Computed values

reaction Hf(N(CH3)2)2Cp(NH)* + H* → Hf(N(CH3)2)Cp(NH)* + HN(CH3)2* on Hf/N-terminated HfN(100) by rev-vdW-DF2 (remark: this method missed its lab check; the barrier may be far too high, as the path may not begin at the reactant's lowest pose) -> activation energy relative to the separately adsorbed reactants 1.85 eV